DD-r2SCAN + one-dimensional multiphonon theory with HSE06 coupling gives Ti on In's site next to a vacancy of In in bixbyite In2O3 (Ia-3) (on the In site with 6 O neighbours at a mean 2.18 Å and the In site with 6 O neighbours at a mean 2.19 Å, net spin 1 μB at charge +1 and 0 μB at charge 0) (remark: one charge is never the lowest (negative U); the host also self-traps holes; from an extrapolated curve; such values missed their lab check badly, and real capture can be far faster) a hole capture cross-section σ_p at 300 K via direct multiphonon emission, defect charge q = 0 before capture of 8.5e-17 cm².
r2SCAN+rVV10 gives a single Pb adatom on Ru(0001) a shortest interatomic distance to Ru at the equilibrium adsorption site (lowest in energy) of 2.81 Å, a h_ad at the global-minimum site (zero at the clean surface's outermost atom) of 2.30 Å, a Bader charge q in the most favorable site of 0.37 e and a Hirshfeld spin moment (absolute value) of the adsorbed atom at its global-minimum adsorption site of 0.00 μ_B.
r2SCAN-D4//ωB97X-D3(BJ) predicts that the gas-phase dissociative ionization e⁻ + MgCp(CF3) → MgCp + CF3⁺ + 2 e⁻ (remark: not checked against measurements) has a reaction threshold energy from thermochemistry at 0 K of 11.81 eV.
one-shot HSE06 on r2SCAN+rVV10 orbitals and geometries gives a free-standing (1̄11) slab of monoclinic (P21/c) ZrO₂ with 6 cation layers (bare slab, 2 Sm_Zr + 1 V_O per 44 Å² cell, Sm in the middle layers) (remark: not checked against measurements; the k-mesh can miss a band edge; 4f levels left out) an ionization energy of the surface with the higher vacuum level of 7.61 eV, a depth of the valence band maximum below the lower of the two surface vacuum levels of 7.09 eV, an electron affinity of the surface with the higher vacuum level of 2.94 eV, an EA (lower-vacuum-level face) of 2.42 eV and a computed energy gap (counting any surface states) of 4.68 eV.
rev-vdW-DF2 predicts that the H₂* → 2H* step on Rh(111) precovered with methylcyclopentadienyl (MeCp) at 2.5 per nm² (supercell area of 1.57 nm²) (remark: this method missed its lab check on clean surfaces' barriers; no saddle, as the path falls straight to the products) has a highest energy on the proposed pathway, referenced to products adsorbed on separate slabs of 0.80 eV.
ωB97M-V/C-PCM//B3LYP-D4 with no outer waters gives the aqueous equilibrium [Ru(H2O)6]³⁺ + C6H18N4 ⇌ [Ru(C6H18N4)(H2O)2]³⁺ + 4 H2O (ligand, in any protonation state: triethylenetetramine) (remark: the same calculation in ωB97M-V/SMD missed its lab check) a log stability constant (log₁₀ K) at 25 °C of 64.9.
r²SCAN predicts that an H atom (neighbours Ga at 1.70 Å (which has 4 O), Zn at 1.77 Å (3 O); nearest O at 2.57 and 2.57 Å) at interstitial H (charge -1; as H on metal; nearest metals Ga at 1.7 Å, Zn at 1.8 Å, Ga at 2.7 Å, Ga at 3.1 Å and In at 3.2 Å) in amorphous 2:3:1 indium-gallium-zinc oxide (remark: such values missed their lab check, which had only other elements; a learned potential made the glass; usually not the lowest form at this charge) has a C_Q(²H) of 0.065 MHz and a η_Q of 0.14.
binary-encounter-Bethe (BEB) theory on G0W0 levels//ωB97X-D3(BJ) predicts that gaseous AsCl2(NEt2) (name: dichloro(diethylamino)arsine) (remark: this method missed its lab check) has a maximum total EI cross section of 24.7 Å².
GGA-PBEsol predicts that perovskite BaTiO3 with 4 K for Ba and 4 Ta for Ti in 8 formula units (one quasi-random cell, stress-free, space group Cc, pseudocubic axes a ≤ b ≤ c, single domain at 0 K and fixed strain) (remark: the same calculation in r2SCAN+rVV10 missed its lab check; the cell is polar, so this may be a frozen ferroelectric's response) has a minimum eigenvalue of the total (electronic + ionic) dielectric tensor of 68.3, an intermediate principal static dielectric constant of 74.6 and a static dielectric constant κ along the highest-permittivity principal axis of 125.
r2SCAN ΔSCF on r2SCAN+rVV10 geometries predicts that a surface O atom (bonded to Si, and to O of the adsorbate; 1.3 Å below the adsorbate-free surface's top heavy atom) beside adsorbed atomic O on α-cristobalite SiO₂(101) (Si-H density 4.9 nm⁻²) (surface coverage 0.61 nm⁻²) (remark: its lab check passed, but had no case like this; at best metastable, as a reacted form is lower; a bond of the surface opens; less sure, as electrons probably drifted into a level that the hole pulls down) has an O 1s core ionization energy (relative to the vacuum level of the surface with no adsorbate, calibrated using one experimental peak) of 538.85 eV, an E_B(O 1s) − E_B(substrate O 1s) of 1.12 eV and a core-hole screening contribution to the O 1s BE shift relative to the substrate signal of -0.40 eV.
RPBE gives diffusion of the pair of substitutional Cl and a vacancy on Ti sites along the (011) twin boundary in C54 TiSi2 (a < b < c) (remark: not checked against measurements; the defect's lowest form includes an antisite, and might come apart; a path might leave an antisite behind) an E_m along [100] of 3.45 eV, a migration barrier along the easiest direction, referenced to bulk of -0.53 eV and a migration barrier in the easiest direction minus the bulk's, plus the segregation energy of -1.32 eV.
LC-ωPBE-D3(BJ)/SMD//B3LYP-D4 with no outer waters predicts that the aqueous conversion of [Zn(C6H8N3O2)(H2O)3]⁺ (octahedral, singlet, ligand bound by 1 amine N, 1 carboxyl O and 1 ring N, protonated at ring N) to [Zn(C6H8N3O2)(H2O)]⁺ (tetrahedral, singlet, ligand bound by 1 amine N, 1 carboxyl O and 1 ring N, protonated at ring N) (balanced by liquid water; ligand, in any protonation state: L-histidinate) (remark: not checked against measurements) has a ΔG°(25 °C) of 6.1 kJ/mol.
r²SCAN predicts that cleavage along the (111) plane of indium(III) antimonide (InSb) (F4̄3m) (cleaved between atomic layers 2.84 Å apart, one surface In-terminated and the other Sb-terminated) has a normal traction T_n at rigid opening δ = 0.15 Å of 5.06 GPa, a normal traction T_n at rigid opening δ = 0.3 Å of 7.84 GPa, a normal traction T_n at rigid opening δ = 0.45 Å of 9.21 GPa, a normal traction T_n at rigid opening δ = 0.6 Å of 9.69 GPa, a normal traction T_n at rigid opening δ = 0.64 Å of 9.71 GPa and a normal traction T_n at rigid opening δ = 0.8 Å of 9.48 GPa.
HSE06 on r2SCAN geometries gives an O atom (bonded to 4 In; 2.93 Å from the defect) at an O vacancy holding one H (charge +1; as H on metal; the missing O was bonded to 3 In; nearest metals In at 2.1 Å, In at 2.3 Å, In at 2.4 Å, Zn at 3.1 Å and In at 3.8 Å) in a-InZnO (In:Zn = 5:1) (remark: such values missed their lab check; a learned potential made the glass) a nuclear quadrupole coupling constant C_Q of ¹⁷O of 3.51 MHz.
optB88-vdW//rev-vdW-DF2 predicts that the reaction HfCl₄(g) + 3 SiH₃CH₃(g) → HfSi(s) + 2 SiCl₂(g) + 3 H₂(g) + 3 CH₄(g) (remark: this method missed its lab check, putting depositions too far uphill) has a ΔE_elec of reaction of 2.96 eV, a Gibbs free energy of reaction at 200 °C and 1 bar partial pressure of each gas of 0.74 eV, a Gibbs free energy of reaction at 300 °C and 1 bar partial pressure of each gas of 0.29 eV and a Gibbs free energy of reaction at 400 °C and 1 bar partial pressure of each gas of -0.16 eV.
DD-PBE0 on HSE06 geometries gives a complex of Be at an interstitial site and Mn at the Ga position in gallium(III) nitride (GaN) (charge +2, spin 2, about Cs symmetry, nucleus: Ga with 4 N at 1.94 to 1.98 Å, 3.22 Å from the atom with the most spin) a ⁶⁹Ga quadrupole coupling constant of 8.17 MHz and an integrated spin magnetization in the atom's Voronoi volume of 0.007 electrons.
r²SCAN predicts that an In atom (with a share of the trapped electrons; neighbours O at 2.25, 2.26, 2.28 and 2.28 Å; nearest metal Ga at 2.93 Å; 4.62 Å from the defect) at interstitial H (charge -1; as a hydroxyl; nearest metals Ga at 2.4 Å, In at 2.7 Å, Ga at 3.0 Å, Ga at 3.3 Å and Ga at 3.4 Å) in amorphous 1:4:1 indium-gallium-zinc oxide (remark: a learned potential made the glass; metals trap two of the electrons, and in HSE06 such forms are almost never as stable as charge +1; includes a lasting rearrangement of the glass) has a change in atomic-sphere s occupancy Δn_s (same atom, with the defect minus without) of 0.15.
ωB97M-V/SMD//B3LYP-D4 gives the fifth intermediate in the aqueous cleavage of the Si-N bond of Si(NH2)2(OH)-NH2 (a cluster model of silicon nitride) by HF with H3PO4 (3 further explicit waters, etchant at 1 mol/L, its parts already together, associative path; at this point: adduct) a Wiberg bond order (WBO) of the silicon–nitrogen bond to the leaving group of 0.48, an IAO-derived charge of the silicon center of 1.83 e, a net atomic charge of the leaving N from IAO population analysis of -0.77 e and a bond order (Wiberg) of the new Si–F linkage of 0.53.
PBE0-D3(BJ)/SMD//B3LYP-D4 gives the SiH(SiH₃)₂-H + HOCl reaction (aqueous Si-H oxidation, cluster model of Si) (+3 explicit H2O, 1 M etchant, 1-step oxidation) (remark: this method missed its lab check; the change with temperature is unreliable; only the oxidant's O transfer was searched, and its Cl transfer may be much faster) a log10 of the Eyring rate constant per bond (s⁻¹) at 80 °C and 1 M etchant of -4.9.
r²SCAN predicts that Ni at the Si position in zincblende SiGe (chemically ordered alloy, most stable configuration at every charge state) (remark: the same atoms are lower as another defect; the spin is unsure; not checked against measurements) has a V_rel (q = 0) of -4.4 Å³, a lowest (most negative or least positive) strain derivative of the formation energy among defect orientations, (001) biaxial tension, q = 0 of -39 meV/%, a biaxial strain coefficient of the defect formation energy ((001) plane, tensile positive), highest value over all orientations, charge state 0 of 65 meV/%, a dE_f/dε for uniaxial stress ∥ [110] (ε > 0 in tension, q = 0, min. over orientations) of -19 meV/% and a rate of change of the formation energy with uniaxial-stress tensile strain along [110], q = 0, highest value over orientations of 31 meV/%.
HSE06 ΔSCF gives an In atom (bonded to 4 O at 2.03 to 2.12 Å; 3.4 Å from the defect's centre; 5.6 Å into the amorphous InGaZnO4 from the other interface) at an O vacancy (charge +2; 6.3 Å into the amorphous InGaZnO4 from the interface) in a stack of a-HfO₂/a-InGaZnO₄ stack (remark: atoms' shifts narrowly missed their lab check; one small model of the interface; includes a wider rearrangement of the stack; atoms move off their sites) an In 3d core-level shift (CLS) referenced to the same atom in the defect-free cell of 0.92 eV.
RPBE on r2SCAN geometries predicts that Ag dissolved in zirconium monocarbide (ZrC) (Fm3̄m) (rich limits from the elemental reference phases or the onset of spontaneous vacancy formation, neglecting secondary compound phases) (remark: the same calculation in r2SCAN missed its lab check) has an equilibrium activation energy for diffusion by the C vacancy mechanism, relative to its most stable site (Zr-rich limit) of 3.00 eV and an activation energy for C-vacancy-mediated diffusion at equilibrium under C-rich conditions, referenced to the most stable site of 3.88 eV.
r²SCAN predicts that a Ga atom (neighbours O at 1.86, 1.91, 1.93 and 1.97 Å; nearest metal In at 3.08 Å; 2.0 Å from the defect) at an O vacancy (charge +1; the missing O was bonded to 1 In and 2 Ga; nearest metals Ga at 2.0 Å, In at 2.0 Å, Ga at 2.5 Å, Ga at 3.0 Å and Ga at 3.4 Å) in amorphous In-Ga oxide (In:Ga = 1:2) (remark: a learned potential made the glass; this form is never the stable one in HSE06) has a s-orbital spin population in the atom's PAW sphere of 0.015 electrons, a p-projected spin density integrated over the atomic PAW sphere of 0.016 electrons and a l = 2 spin population in the atom's PAW augmentation sphere of 0.007 electrons.
HSE gives Mg at the B position in c-boron nitride (charge 0, spin 1/2, about C3v symmetry, nucleus: N with 4 B at 1.56 to 1.57 Å, 2.34 Å from the atom with the most spin, mean of 3 alike) a ¹⁴N Fermi contact hyperfine constant of 5.44 MHz, a ¹⁴N anisotropic hyperfine constant b (A∥ = a + 2b) of 4.43 MHz, a ¹⁴N nuclear quadrupole coupling constant of 0.54 MHz, a quadrupolar asymmetry parameter η_Q of 0.10, an integrated spin magnetization in the atom's Voronoi volume of 0.068 electrons and a s-orbital spin population in the atom's PAW sphere of 0.003 electrons.